Simulation summary

When Cr incorporated on the Ga sublattice (Cr_Ga) in α-Ga4GeO8 (space group C2/m) (4i site at (0.24, 0, 0.64)) is calculated with r2SCAN with HSE06 band edges (remark: further charges may be stable), the ε(0/+) − E_v is 1.64 eV and the donor ionization energy (0/+) is 2.61 eV.
When an O monovacancy (V_O) in bixbyite Lu2O3 is calculated with HSE, the emission bandwidth at 300 K for hole capture by a center of charge +1 is 0.60 eV.
When Nb on Ti's site in La2ZnTiO6 (space group P21/c) is calculated with r2SCAN with HSE06 band edges (remark: further charges may be stable), the emission bandwidth at 300 K for hole capture by a center of charge 0 is 0.64 eV.
We ran r²SCAN on the (0001) surface plane of B2 Ca1 Rh3 (space group P6/mmm) (terminated by CaB2 over 3 Rh and, on the other side, terminated by 3 Rh over CaB2) and found that its averaged surface energy E_surf is 2.31 J/m2 and its mean tensile surface stress τ (in-plane average) is -0.4 N/m.